crystal	space group	theory	remark	mixing energy relative to Ta2O5 and Nb2O5 in the Pmmn structure [meV/atom]
TaNbO5	Pmn2_1	MACE-MPA-0 (machine-learned potential)	doubtful	4.526
ordered Ta0.5Nb1.5O5	Pm	DFT-PBE	doubtful: it includes the strain energy of another functional's geometry	2.107